Computed values

1. KHfO3 in C2/c, (110) surface, 7.7 Å film: rMS-RPBEl electron affinity 0.82 eV
2. ordered Mg0.25Zn0.75O(010) slab in Cmcm, t_film = 7.8 Å: HSE12s electron affinity 4.43 eV
3. LaPbSbO6(11-20) slab in P312, t_film = 10.9 Å: HSE06 electron affinity 4.58 eV
4. tetragonal silver gallium disulfide(110) slab, t_film = 16.0 Å: PBEsol electron affinity 4.45 eV
5. Th2N2Se(11-20) slab in P-3m1, t_film = 4.0 Å: r2SCAN electron affinity 2.38 eV
6. ThOHCl in R-3m, 2D sheet, 3L: r2SCAN electron affinity 3.82 eV
7. ordered MoS1.4Se0.2Te0.4 in Cm, 2D sheet, 2L: HSE06+D3(BJ) (remark: doubtful) electron affinity 4.16 eV
8. Ca2MgAsSb in Cmc21, (100) surface, 4.4 Å film: HSE06 electron affinity 2.77 eV
9. Ag2SiTe3(010) slab in Imm2, t_film = 19.4 Å: HSEsol+SOC electron affinity 4.81 eV
10. TiSi2C3(11-20) slab in P3m1, t_film = 7.8 Å: HSE06 electron affinity 3.70 eV
11. ordered CdSe0.8Te0.2(100) slab in I-4, t_film = 4.9 Å: LDA electron affinity 4.37 eV
12. PtPdTe2Se2(010) slab in P21/c, t_film = 6.5 Å: HSE06 electron affinity 5.07 eV